Computed values

r2SCAN+rVV10 on rescaled rev-vdW-DF2 geometries gives diffusion of subsurface S toward the Si-terminated ZrSi2(021) surface (a, b, c with c < a < b, 1.6 atoms of S per nm², segregation from the most stable site ≤ 2.58 Å deep to the most stable surface site) (remark: not checked against measurements; metastable, as a structure with a displaced host atom lies over 1 eV lower) an overall barrier (without zero-point energy) of 0.32 eV.
ωB97X-D3(BJ) predicts that the gas-phase ligand exchange Nb(CH3)3F2 + Al(CH3)3 → Nb(CH3)4F + Al(CH3)2F has a Nb-F distance (reacting bond in the first reactant) of 1.89 Å, a Nb-F Mayer bond order (reacting bond in the first reactant) of 0.97, a Hirshfeld charge on the Nb in the first reactant of 0.90 e, a Al-C distance (reacting bond in the second reactant) of 1.96 Å, a Al-C Mayer bond order (reacting bond in the second reactant) of 1.05 and a Hirshfeld charge on the Al in the second reactant of 0.59 e.
r²SCAN gives a Ga atom (bonded to 4 O at 1.82 to 1.90 Å) in a-In–Ga–Zn–O with cation ratio In:Ga:Zn = 3:2:1 (melt-quench model no. 3, without defects) (remark: such values missed their lab check; a learned potential made the glass) a quadrupole coupling C_Q of ⁷¹Ga of -20.5 MHz and a field-gradient asymmetry η of 0.33.
DD-r2SCAN gives P on the In site in zincblende indium phosphide (total magnetization (μB): 0 for q = +2, 1 for q = +1) (remark: such barriers missed their lab check, and real ones can be far lower) a Marcus capture barrier (electron capture at charge +2) of 0.01 eV, a classical capture barrier from the configuration-coordinate curves (hole capture at charge +1) of 0.08 eV and a Marcus capture barrier (hole capture at charge +1) of 0.16 eV.
HSE06 on r2SCAN+rVV10 geometries predicts that 2H-MoSe2 (P63/mmc) with Br on 2.08% of the Se sites (6.7×10²⁰ cm⁻³) (bulk layered crystal, periodic array of neutral dopants, at the undoped r2SCAN+rVV10 lattice, no spin-orbit coupling) (remark: not checked against measurements; its carriers are neither clearly free nor bound) has a shift of the valence band edge on doping (aligned at the host's cores) of -0.029 eV, a spectral weight kept by the valence band edge of 99 %, a share of the valence band edge on Br of 0.2 %, a shift of the conduction band edge on doping (aligned at the host's cores) of -0.071 eV, a spectral weight kept by the conduction band edge of 91 % and a share of the conduction band edge on Br of 1.5 %.
DD-RSH-CAM gives Rh replacing Mg in sellaite (magnesium fluoride) a distance from the Rh atom to its nearest neighbour, F (charge +2) of 1.85 Å, a displacement of the Rh atom from the lattice site (charge +2) of 0.01 Å, a distance from the Rh atom to its nearest neighbour, F (charge +1) of 1.94 Å, a displacement of the Rh atom from the lattice site (charge +1) of 0.01 Å, a distance from the Rh atom to its nearest neighbour, F (charge 0) of 2.03 Å and a displacement of the Rh atom from the lattice site (charge 0) of 0.01 Å.
LAK on r2SCAN geometries predicts that a Ga atom (bonded to 4 O; 3.91 Å from the defect) at interstitial H (charge -1; as H on metal; nearest metals Ga at 1.7 Å, Zn at 1.8 Å, Ga at 2.8 Å, Ga at 3.0 Å and Ga at 3.1 Å) in a-In–Ga–Zn–O with cation ratio In:Ga:Zn = 1:4:1 (remark: such values missed their lab check; a learned potential made the glass; usually not the lowest form at this charge; the sign means little, as η is near 1) has a quadrupole coupling C_Q of ⁷¹Ga of -8.8 MHz.
r2SCAN+rVV10 predicts that a Sb adatom on Os(0001) has a distance to the nearest Os atom (at the easiest hop's saddle) of 2.61 Å, a height above the clean surface's outermost atom (at the easiest hop's saddle) of 2.20 Å, a Bader charge (at the easiest hop's saddle) of 0.30 e and a magnitude of its Hirshfeld spin moment (at the easiest hop's saddle) of 0.00 μB.
LDA on r2SCAN+rVV10 geometries predicts that an unsupported (011) nanosheet comprising 8 cationic layers of orthorhombic Pca21-ZrO2 (P ∥ c, 1 HCl(ads) per face, 38 Å² cell) (remark: not checked against measurements; includes the effect of the field from its faces' net charge; the bare film is only metastable; it may have no barrier to the lower form; only metastable) has an energy change from the bare film (per HCl taken up, negative if favorable) of -2.405 eV.
HSE06-D3(BJ)//r2SCAN+rVV10 predicts that the ligand transfer F* + Ga(NMe2)3 → NMe2* + GaF(NMe2)2, which hands NMe2 to a top Ga atom (originally bonded to 5 F) on 5-coordinated surface site of GaF3 (01-12) (simulation cell with a 2.01 nm² cross-section parallel to the surface) (remark: not checked against measurements; other bonds change too) has a reaction energy (from the separated reactants to the separated products) of -0.36 eV and a desorption energy of the gaseous product of 2.15 eV.
HSE06 predicts that a near-interface O vacancy complexed with 2 F atoms at a-SiO2/β-Ga2O3(-201) (1.0 Å into β-Ga2O3 from interface 1) (remark: one site in one model; this method missed its lab check) has an isotropic O-17 hyperfine coupling of the atom with the most spin (charge state +1) of -47.0 MHz.
HSE06 predicts that Bi on Si's site next to Se on Si's site in diamond cubic Si (Fd-3m) (charge 0, spin 1/2, about C3v symmetry, nucleus: Si with 4 Si at 2.36 Å, 4.45 Å from the atom with the most spin, mean of 3 alike) (remark: probably depends on the cell's size; the isotropic part lacks core polarization) has an isotropic ²⁹Si hyperfine coupling a of -13.4 MHz and an axial ²⁹Si hyperfine coupling b (A∥ = a + 2b) of 0.10 MHz.
HSE06 on r2SCAN geometries predicts that an O atom (bonded to 4 Zn; 3.09 Å from the defect) at interstitial H (charge +1; as a hydroxyl; nearest metals Zn at 2.4 Å, Zn at 2.5 Å, Zn at 2.5 Å, Zn at 2.6 Å and Zn at 2.6 Å) in amorphous Ga-Zn oxide (Ga:Zn = 1:5) (remark: such values missed their lab check; a learned potential made the glass) has a quadrupole coupling C_Q of ¹⁷O of 1.05 MHz.
LC-ωPBE-D3(BJ)/SMD//B3LYP-D4 gives splitting of Si(CH3)(OH)2–OSiH3 (a cluster mimicking low-k organosilica) at the Si–O bond by HF2⁻ under aqueous conditions (+1 explicit H2O, [etchant] = 1 M, associative route) (remark: this method missed its lab check; with so few waters the separated reactants lie too high, so the etchant seems too reactive) a Gibbs energy of the reactant complex relative to the separated reactants (25 °C) of 11.6 kJ/mol, a Gibbs energy of the first transition state relative to the separated reactants (Si-F forms, 25 °C) of 61.5 kJ/mol, a Gibbs energy of the intermediate relative to the separated reactants (adduct, 25 °C) of 51.1 kJ/mol, a Gibbs energy of the second transition state relative to the separated reactants (Si-O breaks and H transfer, 25 °C) of 62.0 kJ/mol and a Gibbs energy of the product complex relative to the separated reactants (25 °C) of 13.7 kJ/mol.
PBEsol at r2SCAN's lattice gives the complex formed by Cd replacing Ga and O replacing P in cubic gallium phosphide (charge -2, Cs symmetry, local vibrational mode: the only one) a harmonic wavenumber (64-site cell, one k-point) of 535 cm-1.
LAK on r2SCAN geometries predicts that an In atom (neighbours O at 2.11, 2.14, 2.19, 2.24, 2.27 and 2.40 Å; nearest metal Ga at 2.93 Å; 4.45 Å from the defect) at an O vacancy holding one H (charge 0; as H on metal; the missing O was bonded to 1 In and 2 Ga; nearest metals In at 2.1 Å, Ga at 2.1 Å, Ga at 2.2 Å, Ga at 3.1 Å and In at 3.4 Å) in In-Ga-O in the amorphous phase (In:Ga at. ratio 1:1) (remark: not checked against measurements; a learned potential made the glass; the isotropic part lacks core polarization; this form is never the stable one in HSE06) has an isotropic ¹¹⁵In hyperfine coupling of 68.9 MHz, a principal ¹¹⁵In hyperfine value (smallest in size) of 66.5 MHz, a principal ¹¹⁵In hyperfine value (middle in size) of 66.7 MHz and a principal ¹¹⁵In hyperfine value (largest in size) of 73.4 MHz.
HSE06 ΔSCF on r2SCAN geometries predicts that a Zn atom (neighbours O at 1.92, 1.93 and 1.94 Å; H at 1.76 Å; nearest metal Zn at 3.12 Å; 1.76 Å from the defect) at an O vacancy holding two H (charge +2; as one H on metal and a hydroxyl; the missing O was bonded to 2 In, 1 Ga and 1 Zn; nearest metals Zn at 2.0 Å, In at 2.2 Å, In at 2.3 Å, Ga at 2.5 Å and In at 3.4 Å) in a-In–Ga–Zn–O with cation ratio In:Ga:Zn = 1:2:1 (remark: not checked against measurements; a learned potential made the glass; without the cell's charged background, about 0.2 eV higher per unit of positive charge) has a core-level Zn 2p binding-energy shift (relative to its element's mean in the defect-free film) of 0.18 eV.
r²SCAN gives a Ga atom (with a share of the trapped electrons; neighbours O at 1.92, 1.92, 1.93 and 2.33 Å; nearest metal Ga at 2.41 Å; 1.76 Å from the defect) at an O vacancy (charge 0; the missing O was bonded to 3 Ga and 1 Zn; nearest metals Ga at 1.4 Å, Ga at 1.8 Å, Zn at 2.6 Å, Ga at 2.8 Å and Ga at 3.5 Å) in Ga-Zn-O in the amorphous phase (Ga:Zn at. ratio 5:1) (remark: a learned potential made the glass; includes a lasting rearrangement of the glass) a gain of s electrons in the atom's sphere (relative to the same atom without the defect) of 0.11.
rev-vdW-DF2//r2SCAN+rVV10 predicts that the reaction HCl(g) → HCl(surface, split or whole) on (2×1)-reconstructed Ge(100) carrying one H on every dimer atom and 4.7 adsorbed HCl/nm² (simulation cell with a 1.28 nm² cross-section parallel to the surface) (remark: r2SCAN+rVV10 missed its lab check on metals; a rebuilt layer, which a real surface needn't reach) has a mean reaction energy (from zero up to this coverage) of -0.42 eV and a mean reaction energy (from 3.1 per nm² up to this coverage) of -0.40 eV.
transition-state theory on r2SCAN+rVV10 with PBEsol's prefactor predicts that a single H adatom on Ir(110) (remark: this method missed its lab check on barriers; the program warned about an electronic state; the slab's magnetism may be an artefact; only a scale, as the barrier is under 3 kT) has a rate per path of hopping in the easiest direction (250 °C) of 1e+12 s⁻¹ and a rate per path of hopping in the easiest direction (400 °C) of 2.1e+12 s⁻¹.
LC-ωPBE predicts that a Ge dangling bond (backed by three Ge) near the interface of HfO2 on Ge(001) (0.6 Å into the Ge from interface 1, the upper (001) face of Ge against HfO2, total charge 0, reaction: Ge• + HCl → Ge-Cl + H) (remark: one path at one site in one model; the released atom ends up bonded, not free; an end point may not be fully relaxed; the path dips below its start; not checked against measurements) has a reaction energy (final less initial state) of 0.12 eV.
G0W0@ωB97X-D3(BJ)//ωB97X-D3(BJ) predicts that gaseous PdCp (name: (cyclopentadienyl)palladium) (remark: not checked against measurements; a structure keeps a stray imaginary mode) has a binding energy of occupied level 7 (counted from the highest, with levels of like energy grouped) of 9.5 eV, a binding energy of occupied level 8 (counted from the highest, with levels of like energy grouped) of 10.0 eV, a binding energy of occupied level 9 (counted from the highest, with levels of like energy grouped) of 10.2 eV, a binding energy of occupied level 10 (counted from the highest, with levels of like energy grouped) of 10.7 eV, a binding energy of occupied level 11 (counted from the highest, with levels of like energy grouped) of 12.9 eV and a binding energy of occupied level 12 (counted from the highest, with levels of like energy grouped) of 12.9 eV.
HSE06 on r2SCAN geometries predicts that an O atom (bonded to 1 Ga and 3 Zn; 3.21 Å from the defect) at an O vacancy holding one H (charge +1; as H on metal; the missing O was bonded to 1 Ga and 2 Zn; nearest metals Ga at 1.8 Å, Zn at 1.9 Å, Zn at 2.4 Å, Zn at 3.3 Å and Zn at 3.4 Å) in Ga-Zn-O in the amorphous phase (Ga:Zn at. ratio 1:2) (remark: such values missed their lab check; a learned potential made the glass) has a quadrupole coupling C_Q of ¹⁷O of -2.17 MHz.
optB88-vdW//rev-vdW-DF2 gives HCO(ad) on a Rh(211) slab preloaded with 1.7 acac ligands per nm² (1.78 nm² cell, acac: acetylacetonate) (remark: the same calculation in rev-vdW-DF2 missed its lab check on clean surfaces) a formation energy (against CH4(g), H2O(g) and H2(g)) of 0.91 eV.